Simulation summary

Calculations on GaVF₆ (space group R3̄, No. 148) with HSE06 yield a theoretical least direct gap of 3.77 eV. Calculations on AgMnF4 (space group P-1) with PBE yield a formation energy of -1.95 eV per atom. With r2SCAN+rVV10, we obtain for Li₂TeI₆ (space group P3̄1m, No. 162) a formation energy of -0.70 eV per atom. Calculations on Tl2Hf3Se4Br6 (space group P-3) with r2SCAN+rVV10 yield a density of 6.56 g/cm³, an energy above competing phases of 15 meV/atom and a cohesive energy of 4.38 eV/atom. Calculations on BaLu₂ZnO₅ (space group Pnma, No. 62) (compare: mixture) with LDA yield a theoretical band gap in LDA of 2.99 eV. Calculations on Ba₂LaAl₃ (space group P6₃/mmc, No. 194) with PBE yield a density of 4.38 g/cm³, an energy above competing phases of 177 meV/atom, a cohesive energy of 3.19 eV/atom and a states at Fermi level of 1.19 per eV per atom. Calculations on SrU₂S₄ (space group I4̄2d, No. 122) with PBE yield a net magnetic moment of 0.86 μB per atom. Calculations on Na₃Ni₁₁Co₃O₂₈ (space group P1, No. 1) (spin-unpolarized) with r2SCAN+rVV10 yield a density of 4.30 g/cm³ and a cohesive energy of 4.55 eV/atom. Calculations on NaBaTa₂O₆ (space group Fm3̄m, No. 225) with r2SCAN yield a shear modulus of 113 GPa and a Young's modulus of 287 GPa. Calculations on Bi₂GeO₅ (space group Cmc2₁, No. 36) with PBE yield a net magnetic moment of 0.00 μB per atom. Calculations on Tl2CuF4 (space group Cmce) with r2SCAN (remark: the magnetic order is undecided) yield a largest atomic moment of 0.76 μB, a magnetisation of 0.10 T and a lead of parallel spins over the best other order of 0.0 meV per magnetic atom. Calculations on NaMgAlO₃ (space group C2/m, No. 12) with r2SCAN yield a density of 3.64 g/cm³, an energy above competing phases of 76 meV/atom and a cohesive energy of 5.27 eV/atom.